First-principles data

[DFT-r2SCAN] Ca3PN (Pnma): effective LO phonon energy ħω_LO = 46 meV
[DFT-r2SCAN] ScCuSrSe2S (Cmcm, no. 63): effective LO phonon energy ħω_LO = 31 meV
[DFT-r2SCAN] Zn2Sr2O2SeS (P3m1, no. 156): effective LO phonon energy ħω_LO = 41 meV
[r2SCAN+rVV10 and r2SCAN] Au2GeS3 (Cmc21, no. 36): effective LO phonon energy ħω_LO = 32 meV
[DFT-r2SCAN] CuSnIrS4 (Imma): effective LO phonon energy ħω_LO = 24 meV
[r2SCAN+rVV10 and r2SCAN] orpiment (arsenic trisulfide): effective LO phonon energy ħω_LO = 33 meV
[DFT-r2SCAN] Ba2AgCuTe2F2 (P-4m2): effective LO phonon energy ħω_LO = 21 meV
[r2SCAN+U] NiMg2O4 (Imma, no. 74): effective LO phonon energy ħω_LO = 70 meV
[DFT-r2SCAN] PtSnO4 (I41md): effective LO phonon energy ħω_LO = 52 meV
[r2SCAN+rVV10 and r2SCAN] Ba(C2H2O4)(C2O4)·2H2O (C2/c, no. 15): effective LO phonon energy ħω_LO = 58 meV
[r2SCAN+rVV10 and r2SCAN] Cs2P2S6 (Immm): effective LO phonon energy ħω_LO = 22 meV
[r2SCAN+rVV10 and r2SCAN] NdKTe2 (R-3m, no. 166): effective LO phonon energy ħω_LO = 20 meV
[r2SCAN+rVV10 and r2SCAN] CdI2-type platinum dioxide: effective LO phonon energy ħω_LO = 79 meV
[DFT-r2SCAN] tetragonal SiS2 (I-42d): effective LO phonon energy ħω_LO = 55 meV
[r2SCAN+rVV10 and r2SCAN] In2Te2S (I41md, no. 109): effective LO phonon energy ħω_LO = 19 meV
[r2SCAN+rVV10 and r2SCAN] ZnSr2AsP (Cmc21, no. 36): effective LO phonon energy ħω_LO = 27 meV
[r2SCAN+rVV10 and r2SCAN] ErRbS2 (R-3m, no. 166): effective LO phonon energy ħω_LO = 35 meV
[DFT-r2SCAN] Li2P2S6 (C2/m, no. 12): effective LO phonon energy ħω_LO = 33 meV
[r2SCAN+rVV10 and r2SCAN] GeP2Se6 (R3, no. 146): effective LO phonon energy ħω_LO = 22 meV
[r2SCAN+rVV10 and r2SCAN] SmRbS2 (R-3m, no. 166): effective LO phonon energy ħω_LO = 34 meV
[r2SCAN+rVV10 and r2SCAN] ThP2S6 (P42/m, no. 84): effective LO phonon energy ħω_LO = 31 meV
[DFT-r2SCAN] La2HfSe5 (Pnma): effective LO phonon energy ħω_LO = 23 meV
[DFT-r2SCAN] MgP2 (Pna21): effective LO phonon energy ħω_LO = 40 meV
[r2SCAN+rVV10 and r2SCAN] InYTeSe (R3m, no. 160): effective LO phonon energy ħω_LO = 19 meV
[r2SCAN+rVV10 and r2SCAN] SmNaTe2 (R-3m, no. 166): effective LO phonon energy ħω_LO = 21 meV
[DFT-r2SCAN] BiCoTi (F-43m, no. 216): effective LO phonon energy ħω_LO = 37 meV
[r2SCAN+rVV10 and r2SCAN] SrBa8Sb6 (R-3, no. 148): effective LO phonon energy ħω_LO = 16 meV
[DFT-r2SCAN] Zr3Pd4Bi2Sb2 (I-42m): effective LO phonon energy ħω_LO = 24 meV
[r2SCAN+rVV10 and r2SCAN] Ba4Sb2O (I4mm, no. 107): effective LO phonon energy ħω_LO = 21 meV
[r2SCAN+rVV10 and r2SCAN] MoWS4 (P-3m1, no. 164): effective LO phonon energy ħω_LO = 48 meV
[r2SCAN+rVV10 and r2SCAN] ZnCdSe2 (R3m, no. 160): effective LO phonon energy ħω_LO = 28 meV
[DFT-r2SCAN] Li3P7 (P212121): effective LO phonon energy ħω_LO = 32 meV